Computed values

Crystal & Theory & Interface energy per unit area [J/m²] \\
\hline
Pt3In/Cd2SeTe(110) metal-semiconductor junction & r2SCAN meta-GGA & 0.75 \\
Mo3Si/Si(111) metal-semiconductor junction, with segregated Ga & r2SCAN meta-GGA & 1.22 \\
Nb5Si3/Si(111) metal-semiconductor junction, with segregated Pt & r2SCAN meta-GGA & 0.90 \\
Y3Si5/Si(001) metal-semiconductor junction, with segregated Sr & r2SCAN meta-GGA & 0.72 \\